Simulation summary

Formula & Space group & Theory & Result \\
\hline
La₂Si₃O₉ & No. 176 & r2SCAN & mean Bader charge (La) 2.27 e; mean Bader charge (Si) 3.32 e; mean Bader charge (O) -1.61 e \\
Sc₂ZrSnN & No. 123 & r2SCAN & mean Bader charge (Sc) 1.45 e; mean Bader charge (Zr) 1.26 e; mean Bader charge (Sn) -2.10 e; mean Bader charge (N) -2.06 e \\
KMgMoF₆ & No. 74 & r²SCAN+U & mean Bader charge (K) 0.93 e; mean Bader charge (Mg) 1.79 e; mean Bader charge (Mo) 2.18 e; mean Bader charge (F) -0.82 e \\
BaNiAl₄ & No. 63 & r2SCAN & mean Bader charge (Ba) 0.96 e; mean Bader charge (Ni) -3.02 e; mean Bader charge (Al) 0.51 e \\
Pt₆B & No. 15 & r2SCAN & mean Bader charge (Pt) -0.10 e; mean Bader charge (B) 0.63 e \\
YPd₂Pt & No. 123 & r2SCAN & mean Bader charge (Y) 1.76 e; mean Bader charge (Pd) -0.45 e; mean Bader charge (Pt) -0.87 e \\
Au6Zn12Ga & R-3 & r2SCAN & mean Bader charge (Au) -0.82 e; mean Bader charge (Zn) 0.37 e; mean Bader charge (Ga) 0.54 e \\
Ba₃MgW₂O₉ & No. 5 & r²SCAN+U & mean Bader charge (Ba) 1.58 e; mean Bader charge (Mg) 1.77 e; mean Bader charge (W) 2.80 e; mean Bader charge (O) -1.35 e \\
CsSrTiI₆ & No. 1 & r²SCAN+U+rVV10 & mean Bader charge (Cs) 0.83 e; mean Bader charge (Sr) 1.57 e; mean Bader charge (Ti) 1.66 e; mean Bader charge (I) -0.67 e \\
Ru2GaGe & P4/mmm & r2SCAN & mean Bader charge (Ru) -0.49 e; mean Bader charge (Ga) 0.56 e; mean Bader charge (Ge) 0.42 e \\
Rb₄OBrCl & No. 63 & r²SCAN+rVV10 & mean Bader charge (Rb) 0.81 e; mean Bader charge (O) -1.51 e; mean Bader charge (Br) -0.85 e; mean Bader charge (Cl) -0.88 e \\
Sc₂MgHfP₄ & No. 10 & r2SCAN & mean Bader charge (Sc) 1.71 e; mean Bader charge (Mg) 1.68 e; mean Bader charge (Hf) 1.96 e; mean Bader charge (P) -1.77 e \\
LaScCu₂Ge₂ & No. 164 & r2SCAN & mean Bader charge (La) 1.50 e; mean Bader charge (Sc) 1.57 e; mean Bader charge (Cu) -0.44 e; mean Bader charge (Ge) -1.10 e \\
La2CuZn4Ga3 & P-4m2 & r2SCAN & mean Bader charge (La) 1.49 e; mean Bader charge (Cu) -0.41 e; mean Bader charge (Zn) -0.27 e; mean Bader charge (Ga) -0.49 e \\
Ti3Fe3Ge2Si & P-62m & r2SCAN & mean Bader charge (Ti) 1.37 e; mean Bader charge (Fe) -0.26 e; mean Bader charge (Ge) -1.32 e; mean Bader charge (Si) -0.70 e \\
V₅MoRu₂ & No. 139 & r2SCAN & mean Bader charge (V) 0.71 e; mean Bader charge (Mo) -0.59 e; mean Bader charge (Ru) -1.49 e \\